First-principles data

* Ru(0001) surface with a 1/4 ML p(2×2) oxygen adlayer in hcp hollow sites, C atom (bonded to 3 H and C; 2.1 Å above the adsorbate-free surface's top heavy atom) of intact adsorbed acetylacetone (enol), adsorbed at a surface density of 0.99 × 10¹⁴ per cm²: r2SCAN on r2SCAN+rVV10 geometries ground-state Bader charge of C 0.00 e, q_Bader(C) with the core hole (hole charge included) -1.16 e, number of electrons gained by the adsorbate on core-hole formation from Bader analysis, which overestimates the charge transfer 0.52
* α-cristobalite SiO2(101) surface with 4.9 single silanol groups per nm², band of the skeletal bend at C bonded to three C and N (mixed with the C-C stretch of CH3 bonded to C; rock of CH3 bonded to C; the highest in wavenumber of 3 such; 5 modes per cell) at the reacting site after the step O-H* + Mo(NtBu)2(NMe2)2 → O-Mo(NtBu)2(NMe2)* + HNMe2, in-plane cell area of 1.6 nm²: DFT (PBEsol) (remark: such values missed their lab check in r2SCAN+rVV10; the product may have lower forms) intensity-weighted band center in the harmonic approximation 1186 1/cm
* W(CO)6/t-WSi2(112) (Si-terminated): rev-vdW-DF2 change in zero-point vibrational energy (ZPVE) upon adsorption 0 eV, net atoms-in-molecules (AIM) charge of the adsorbate -2.12 e, work function shift on adsorption at 1 adsorbate per 1.66 nm² 0.24 eV, highest harmonic vibrational frequency of the adsorbate 2053 1/cm
* Al at the Σ9 (114)[1-10] symmetric tilt boundary in face-centred cubic Cu, substitutional (Cu replaced), solute loading 3.69 atoms per nm²: PBEsol + Landauer transport (remark: the same calculation in r2SCAN missed its lab check on pure metals' clean boundaries; a lower structure may exist; may not be converged) increase in resistance-area product over the clean boundary 0.065 fΩ m², area-normalized resistance 0.182 fΩ m², average probability of electron reflection 17.2 %, Landauer–Büttiker conductance per unit area 0.9407 ×10¹⁵ S/m²
* ZrCl4 adsorbed on W(110)-(2×1)-O with 0.5 ML O in threefold hollows, coverage 0.88 per nm², reacted: split into ZrCl3 (on O and W) and Cl (on W), 1 Zr-Cl bond opened: vdW-DF2 (remark: not checked against measurements; other products may be lower) adsorption energy of the reacted state relative to the gas-phase molecule (negative if exothermic) -1.30 eV
* adsorbed SiI2OCH3 on the silicon-terminated (210) surface of HfSi (indexed with b < c < a): rev-vdW-DF2 longest Si-I bond length in the adsorbate 2.82 angstrom
* clean C54-TiSi2(001) slab, surface Ti atom (bonded to H and 7 Si, and to N and Si of the adsorbate; 0.1 Å above the adsorbate-free surface's top heavy atom) beside reacted trisilylamine (split into H8NSi3 (on Si and Ti) and H (on Si and Ti)), adsorbed at a surface density of 0.64 × 10¹⁴ per cm²: RPBE ΔSCF on r2SCAN+rVV10 geometries (remark: its lab check passed, but had no case like this; the thin slab distorts; the surface is metastable, as it has a lower form; its calibration, in a metal, may not carry over; other products may be lower) binding energy E_b of the titanium 2p3/2 level with respect to the Fermi energy after calibration to one experimental line 453.98 eV
* germanium–xenon neutral-atom pair in isolation, most stable electronic state found, E = 0 for the dissociated atoms: scalar-relativistic PBE0 (remark: not checked against measurements) potential energy of interaction with the atoms 1.3 Å apart 62.72 eV, potential energy of interaction with the atoms 1.4 Å apart 43.62 eV, potential energy of interaction with the atoms 1.5 Å apart 30.36 eV, potential energy of interaction with the atoms 1.6 Å apart 21.09 eV, potential energy of interaction with the atoms 1.8 Å apart 10.06 eV, potential energy of interaction with the atoms 2 Å apart 4.666 eV
* aqueous reaction H3FO6Si4 (SMILES F[Si]12O[SiH]3O[SiH](O[SiH](O3)O1)O2) + H3PO4 → H6FO10PSi4 (SMILES O=P(O)(O)O[Si]1(F)O[SiH]2O[SiH](O)O[SiH](O2)O1), solutes in molecular (undissociated) form, 1 M in pure water, implicit solvation only: ωB97M-V/SMD//B3LYP-D4 (remark: checked against only a few measurements) Δ_rG(25 °C) -50.1 kJ mol⁻¹, reaction energy (electronic, no ZPE or thermal corrections) -98.4 kJ mol⁻¹
* aluminum–mercury neutral-atom pair in isolation, putative electronic ground state: scalar-relativistic r2SCAN highest occupied molecular orbital (HOMO) energy at r = 0.6 Å -6.81 eV, highest occupied molecular orbital (HOMO) energy at r = 0.7 Å -6.64 eV, highest occupied molecular orbital (HOMO) energy at r = 0.8 Å -5.87 eV, highest occupied molecular orbital (HOMO) energy at r = 0.9 Å -5.33 eV, highest occupied molecular orbital (HOMO) energy at r = 1 Å -5.82 eV, highest occupied molecular orbital (HOMO) energy at r = 1.1 Å -5.32 eV
* HfO2 (polar orthorhombic, No. 29) doped with Y and Nb on 6.25% and 6.25% of the cation sites respectively, zero stress, one Hf28Y2Nb2O64 special quasirandom structure (SQS): r2SCAN+rVV10 effective coordination number of Y 6.8, mean bond distance of Y to its bonded neighbours 2.256 angstrom, effective coordination number of Hf 6.7, mean bond distance of Hf to its bonded neighbours 2.131 angstrom, effective coordination number of Nb 6.5, mean bond distance of Nb to its bonded neighbours 2.045 angstrom
* NH3-assisted In-P hydrolysis step in aqueous etching of InP (modeled by the In(OH)2(H2O)-PH2 cluster), with 3 extra water molecules treated explicitly, 1 mol L⁻¹ etchant, via hydrolysis: ωB97M-V/C-PCM//B3LYP-D4 (remark: this method missed its lab check; the metal has fewer neighbors than in many solids, so may react far more easily than its film; the metal may hold too few waters; ωB97M-V's barriers on metals are below measured ones) Gibbs energy of activation at 25 °C taken as the largest increase from the reactants or any preceding minimum on or off the reaction path 105.8 kJ mol⁻¹, log10 of the Eyring rate constant per bond (s⁻¹) at 25 °C and 1 M etchant -5.8
* H/Si(100)-(2×1) at one H per dimer atom, reaction Si-H* + SiH3Cl → Si-SiH2Cl* + H2, A = 1.18 nm² per cell: optB88-vdW//r2SCAN+rVV10 (remark: not checked against measurements) reaction energy to the adsorbed products, relative to the separated reactants -0.37 eV, reaction energy from the separated reactants to the separated products -0.31 eV, E_des of the gaseous product 0.06 eV
* rock salt Ga0.75Sc0.25N with compensating vacancies on 4.17% of the cation sites and compensating vacancies on 4.17% of the N sites, stress-free, one quasi-random Ga34Sc12N46 cell: DFT (PBEsol) lattice parameter a 4.324 angstrom
* amorphous In-Ga-Zn-O (In:Ga:Zn = 4:1:1), Zn atom (bonded to 4 O; 3.50 Å from the defect) at interstitial H (charge -1; as a hydroxyl; nearest metals Ga at 2.5 Å, Zn at 2.7 Å, In at 2.7 Å, Zn at 3.1 Å and In at 3.2 Å): HSE06 on r2SCAN geometries (remark: such values missed their lab check; a learned potential made the glass; it may ionize in a larger cell; metals trap two of the electrons, and in HSE06 such forms are almost never as stable as charge +1) C_Q(⁶⁷Zn) 34.3 MHz
* Mo(110) slab with a p(2×1) array of O adatoms in threefold-coordinated hollows (½ monolayer), Cl atom (in Cl4Mo; bonded to Mo, and to 3 Mo of the surface) of reacted MoCl5 (split into Cl4Mo (on Mo and O) and Cl (on Mo)), adsorbed at a surface density of 0.89 × 10¹⁴ per cm²: r2SCAN on r2SCAN+rVV10 geometries (remark: other products may be lower) ground-state Bader charge of Cl -0.59 e, q_Bader(Cl) with the core hole (hole charge included) -0.05 e, number of electrons gained by the adsorbate on core-hole formation from Bader analysis, which overestimates the charge transfer 0.61
* gas-phase reaction Al(iPr-amd)I2 → Al(CH3)I2 + CH3CH(CH3)NC(CH3)NCHCH3, iPr-amd: N,N'-diisopropylacetamidinate: ωB97M-V//PBE0-D3(BJ) (remark: not checked against measurements) ΔH_rxn at 298 K 289.1 kJ mol⁻¹
* chlorine abstraction from adsorbed Al(N(CH3)2)2Cl by the aluminum/rhodium-terminated (110) face of RhAl to leave Al(N(CH3)2)2 and Cl on the surface: rev-vdW-DF2 (remark: this method puts whole depositions too far uphill) reaction energy relative to isolated adsorbed species, without coadsorbate interactions 0.18 eV
* the gas-phase dissociative electron attachment e⁻ + GaH2(OEt) → GaH(OEt) + H⁻: r2SCAN-D4//ωB97X-D3(BJ) (remark: not checked against measurements) thermochemical threshold at 0 K 2.56 eV
* OH-terminated amorphous Al2O3 (7.2 OH nm⁻²), MoCl5 adsorbed on a full inhibitor layer of HCOOH (bound by HCOOH + OH* → CHO2* + H2O; 4.5 per nm²), less one molecule per cell,, A = 1.11 nm² per cell: r2SCAN+rVV10 (remark: not checked against measurements; one patch of a glass that a learned potential made; the slab has a lower form) energy of molecular adsorption, with negative values meaning bound -1.51 eV
* GeAsSe in Pnna, #52, P interstitial (P_i): DD-RSH-CAM (remark: a lower state may be missing; a charge may not be stable; this method missed its lab check on levels) emission bandwidth at 300 K for electron capture by a center of charge 0 0.28 eV
* Ti2N in P42/mnm, #136, C_i migration, at rest C takes a site of N and pushes that atom out, at the highest saddle for diffusion along [001], C next to 4 Ti: DFT (r2SCAN) energy ħω of the lower of the two C modes transverse to the diffusion path (frozen lattice) 86 meV, higher vibrational energy ħω of C perpendicular to the migration path (host atoms fixed) 86 meV
* amorphous Si3N4 with 4.3×10¹⁴ cm⁻² NH2 and 4.3×10¹⁴ cm⁻² NH, reaction [CH3O3S]* + Mo(CO)6 → [CH3O3S]Mo(CO)5* + CO at a full inhibitor layer of methanesulfonic acid (bound by MeSO3H + NH2* → CH3SO3* + NH3; 3.4 per nm²), less one molecule per cell,, 1.16 nm² supercell, gas pressure 10 Pa: transition-state theory on rev-vdW-DF2//r2SCAN+rVV10 (remark: not checked against measurements; its edge-sharing tetrahedra may be unusually reactive; one patch of a glass that a learned potential made; the slab has a lower form; with estimated vibrations) Arrhenius E_a of the reaction from the adsorbed state at 250 °C 1.64 eV, log10 of the forward rate constant from the adsorbed state (s⁻¹) at 250 °C -3.0, log k_b (base 10, backward reaction, s⁻¹) at 250 °C 10.2, log10 of the reactive uptake coefficient at 250 °C -14.9
* amorphous In-Ga-Zn-O (In:Ga:Zn = 2:1:1), O atom (bonded to 3 In and 1 Ga at 1.92 to 2.45 Å), quenched structure 3, no defects: DFT (r2SCAN) (remark: such values missed their lab check; a learned potential made the glass) NQCC C_Q for ¹⁷O 1.86 MHz, electric-field-gradient (EFG) asymmetry η 0.35